First-principles data

When lanthanum niobium sulfide (LaNbS$_{4}$) [I4$_{1}$/a] is calculated with r2SCAN0, the computed minimum direct band gap is 3.062 eV.